Computed values

| formula | symmetry | case | functional | remark | result |
|---|---|---|---|---|---|
| TiV2NiSi2 | R-3m | neutral Ni vacancy, 24-atom cell, from the pure elements | LDA | doubtful: it includes the strain energy of another functional's geometry | E_f 0.69 eV |
| HfCuZn | P-62m | - | PET-OMAD-S (machine-learned potential) | - | volume per atom 15.3 Å³ per atom |
| orthorhombic Cu3AgTiTe4 | I222, no. 23 | - | PBEsol | - | E_f -0.26 eV per atom |
| Ti3Nb2Ge3 | P63/mcm | Hf substituting for Ti, 1 in 12 | r2SCAN | - | density of states within about 0.4 eV of the Fermi energy 0.653 states/eV per atom |
| orthorhombic Sc4PAsSb2 | Imma, no. 74 | - | r2SCAN | - | E_f -1.33 eV per atom |
| hexagonal WAl5 | P6322, no. 182 | Mo_Al (site 3 of 3), 1-in-30 replacement | r2SCAN | - | ΔE_sub 0.71 eV |
| rhombohedral SrRuIr2Ga4 | R-3m, no. 166 | Co_Ru, 1-in-4 replacement | HSE06 | - | density of states within about 0.4 eV of the Fermi energy 0.250 states/eV per atom |
| La2OS2 | Cmc21 | - | MVS | - | me* 0.66 m_e |
| Nb3Ir | Pm-3n | W substituting for Ir, 1 in 8 | LDA (VWN) | - | density of states within about 0.4 eV of the Fermi energy 0.781 states/eV per atom |
| wolframite-type gallium orthotantalate | P2/c, no. 13 | Zn_Ta, 1-in-4 replacement | PBEsol | - | net magnetic moment of the simulation cell (spin only) 3 μ_B; maximum atom-resolved spin moment 0.560 μ_B |
| rhombohedral Li2OsCl6 | R-3, no. 148 | nanosheet, 1 ML | rVV10 | - | cleaving energy 0.26 J m-2 |
| trigonal Ga7AlN6As2 | P3m1, no. 156 | - | r2SCAN | - | length of lattice vector a 3.348 Å; c 22.48 Å |